The reaction O-[C3H9Si]* + Ta(NMe2)5 → O-Ta(NMe2)4* + [C3H9Si]NMe2 (Ta(NMe2)5 = pentakis(dimethylamido)tantalum) at a full inhibitor layer of (dimethylamino)trimethylsilane (bound by SiMe3(NMe2) + H* → SiC3H9* + C2H7N; 0.7 per nm²) on methylated amorphous SiO2 (a model of SiOCH), with 2.8 Si-CH3 and 1.4 OH per nm² (1.45 nm² cell, gas at 10 Pa) was studied in transition-state theory on r²SCAN+rVV10 (remark: not checked against measurements; a higher saddle may lie on the way; from a constrained structure, not a true saddle; one patch of a glass that a learned potential made; the separated products may be too high; the slab may have a lower form; with estimated vibrations), where its log10 of the net rate per site in s⁻¹, ignoring competing reactions (150 °C) equals -24.8, its log10 of the net rate per site in s⁻¹, ignoring competing reactions (250 °C) equals -20.5 and its log10 of the net rate per site in s⁻¹, ignoring competing reactions (350 °C) equals -17.5. a free-standing HfO2 slab (parent phase: polar orthorhombic Pca21, orientation: (011), cation layers: 8) (polarization along c, H2O adsorbed on both sides, 4 per side per 37 Å² surface cell) was studied in r²SCAN+rVV10 (remark: not checked against measurements), where its mean cation Bader charge in cation layer 7 (counted from the polarization's positive face) equals 2.66 e and its mean cation Bader charge in cation layer 8 (counted from the polarization's positive face) equals 2.68 e. complex of Hf_W and a nearby H adatom in unsupported monolayer 2H-WS2 was studied in r²SCAN+rVV10 (remark: the same atoms are lower as another defect; not checked against measurements), where its formation energy when neutral (from hcp Hf, H2 gas and bcc W) equals -0.26 eV. the CuBr-loss channel in gas-phase electron ionization of (CuBr)2 yielding CuBr⁺ and 2 electrons was studied in ωB97M-V//ωB97X-D3(BJ) (remark: not checked against measurements), where its thermochemical threshold energy at 0 K equals 11.73 eV. Within r²SCAN+rVV10, the etch step (*N)2(*NH)Si(NH2) + HF(g) + HF(g) → (*N)2SiF(NH2)···*NH2 + HF(g) (HF adding across the Si-N back bond (to *NH), with a second HF as the proton's relay) on amorphous Si3N4 slab bearing 4.3 NH2 and 4.3 NH per square nanometer of surface (at the Si that starts bonded to N at 1.71, N at 1.71, N at 1.81 and N at 1.85 Å, 1.16 nm² cell) (remark: one patch of a glass that a learned potential made; one site of one small amorphous model; the saddle covers only a later part of the step; the surface is metastable, as it has a lower form) is found to have a change in the cell's outward dipole (at the transition state, from the surface before the step) of -0.48 e Å, a Hirshfeld charge of the reacting Si atom (at the transition state) of 0.53 e and a Hirshfeld charge of the reacting N atom (at the transition state) of -0.18 e. Within r²SCAN+rVV10, H2 adsorbed on a full inhibitor layer of chlorotrimethylsilane (bound by SiMe3Cl + H* → SiC3H9* + HCl; 2.7 per nm²) on a-Al2O3 (7.2 OH/nm²) (slab cell with a surface area of 1.11 nm²) (remark: this method missed its lab check on layers' densities and losses; one patch of a glass that a learned potential made; the slab has a lower form) is found to have a molecular adsorption energy (negative if bound) of -0.07 eV. F on O's site next to a vacancy of Hf in HfSiO4 in I41/amd (charge -3, Cs symmetry, atom: the defect's F, with 1 Si and 1 Hf as neighbours) was studied in DFT-r2SCAN, where its bond angle Si-F-Hf equals 98 degrees. a parallel bilayer of ZrS2 on H-MoTe2 in AbA CaB stacking (stacking written from the bottom layer up, anion sites capitalized, lattice mismatch fully accommodated by strain) was studied in optB86b-vdW (remark: not checked against measurements; rough, as the gap is nearly or fully closed), where its valence band maximum relative to the vacuum above equals -5.544 eV and its conduction band minimum relative to the vacuum above equals -5.584 eV. Within HSE06-D3(BJ)//r²SCAN+rVV10, the etch step *Sr + *OH + HI(g) → *Sr-I + H2O(g) (HI turning OH into H2O, with its I going to Sr) on hydroxylated tetragonal SrTiO3(001), SrO-ended, with 3.3 OH that bridge two Sr and 3.3 lattice OH per nm² (1.21 nm² cell) (remark: not checked against measurements; the surface is metastable, as it has a lower form) is found to have a reaction energy (from the separated reactants to the separated products) of -1.58 eV. Within r²SCAN+rVV10//rev-vdW-DF2, the reaction Cu(acac)2* → Cu(acac)* + acac* on Al-terminated θ-CuAl2(001) precovered with 15.9 Al per nm² (1.83 nm² cell, acac: acetylacetonate) (remark: the same calculation in rev-vdW-DF2 missed its lab check on clean surfaces' barriers; the saddle is mainly another motion than the bond's breaking; the clean surface's value is doubtful) is found to have an energy of the transition state less that on the clean surface, both relative to the gas of -0.16 eV. An ordered monolayer of the phosphonic acid C10H6F17O3P (R-PO(OH)2 → RPO3H* + ½ H2, R = 1H,1H,2H,2H-perfluorodecyl) on bare (111)-oriented silver surface (areal density 2.78 nm⁻², 1-molecule supercell) was studied in r²SCAN+rVV10 on rev-vdW-DF2 geometries (remark: this kind of calculation missed its lab check; such changes were mostly too negative), where its change in work function on coating equals 0.95 eV. Within CCSD(T)//ωB97X-D3(BJ), the InH2 + PH3 dissociation channel of the isolated InH2(PH3) molecule (remark: not checked against measurements) is found to have a bond dissociation energy at 0 K of 0.32 eV.